DFT results

Compound, Space group, Case, Functional, Remark, Result
InAuNiSn, P3m1, "neutral Sn interstitial, 36-atom cell, from the pure elements", GAM, doubtful: it includes the strain energy of another functional's geometry, formation enthalpy 1.3 eV
monoclinic Ca3Mg2Ga4, #12, -, HSE06, -, DOS within ~0.2 eV of EF 0.357 states/eV per atom
K2Ge2F4ICl, Pm, -, GGA-PBEsol, doubtful, direction-averaged hole mass mh (harmonic mean) 0.470 mₑ
orthorhombic Tl4Br3At, #65, -, HSE06, -, calculated largest eigenvalue gap in the neighborhood of the Fermi level 2.510 eV; calculated energy gap between occupied and unoccupied states 2.510 eV
monoclinic InGaAl6As6BiSb, #8, -, PET-MAD-S 1.6 (machine-learned potential), -, S-wave velocity of the polycrystalline material 2.672 km s⁻¹; θD from elastic constants 300.9 K
triclinic AgC4NH3I, #2, "Ga at the C position (site 3 of 4), on 1 of 16 sublattice sites", DSH, -, calculated energy gap between occupied and unoccupied states 2.612 eV; total magnetization of the cell 1 μB; maximum local spin moment 0.273 μB
rhombohedral Pd2NiAu(11-20) slab, #166, t_film = 6.9 Å, HSE06, -, calculated energy gap 0.0 eV
monoclinic CoPdAu2Sn4(0 1 0) slab, #12, t_film = 4.1 Å, MACE-MPA-0 (machine-learned potential), -, surface energy σ 0.7 J m-2